Computed values

MnPt2Cu5 (Pbam); r2SCAN meta-GGA; resistivity times mean free path along worst axis: 16.5 ×10⁻¹⁶ Ω m²
La5Sb3 (No. 193); r2SCAN+rVV10; resistivity times mean free path along worst axis: 47.5 ×10⁻¹⁶ Ω m²; spin polarisation of current: 42 %
Ti2NbMo3 (No. 74); r2SCAN meta-GGA; resistivity times mean free path along worst axis: 7.23 ×10⁻¹⁶ Ω m²
Ba5Ag5Zn2 (No. 12); r2SCAN meta-GGA; resistivity times mean free path along worst axis: 29.4 ×10⁻¹⁶ Ω m²
FeTeSe (No. 31); r2SCAN meta-GGA; resistivity times mean free path along worst axis: 58.0 ×10⁻¹⁶ Ω m²
Sr2InGe2 (No. 127); r2SCAN meta-GGA; resistivity times mean free path along worst axis: 28.0 ×10⁻¹⁶ Ω m²
D019 Mg3Sn; r2SCAN meta-GGA; resistivity times mean free path along worst axis: 12.7 ×10⁻¹⁶ Ω m²
Ba2SrMgO (No. 123); r2SCAN+rVV10; resistivity times mean free path along worst axis: 64.8 ×10⁻¹⁶ Ω m²
Y5Rh2Ge (No. 140); r2SCAN meta-GGA; resistivity times mean free path along worst axis: 25.5 ×10⁻¹⁶ Ω m²
Ba2NiCoN2 (No. 47); r2SCAN meta-GGA; resistivity times mean free path along worst axis: 126 ×10⁻¹⁶ Ω m²
ScTi2Pt3 (No. 10); r2SCAN meta-GGA; resistivity times mean free path along worst axis: 35.6 ×10⁻¹⁶ Ω m²
Sc5HfCu6 (No. 65); r2SCAN meta-GGA; resistivity times mean free path along worst axis: 15.2 ×10⁻¹⁶ Ω m²
ordered YSe0.8S0.2 (No. 139); r2SCAN meta-GGA; resistivity times mean free path along worst axis: 27.7 ×10⁻¹⁶ Ω m²
Y3IrPt2Zn3 (No. 189); r2SCAN meta-GGA; resistivity times mean free path along worst axis: 27.3 ×10⁻¹⁶ Ω m²
Y4Mg5Ni2 (No. 10); r2SCAN meta-GGA; resistivity times mean free path along worst axis: 23.3 ×10⁻¹⁶ Ω m²
Lu4AsS3 (No. 139); r2SCAN meta-GGA; resistivity times mean free path along worst axis: 14.2 ×10⁻¹⁶ Ω m²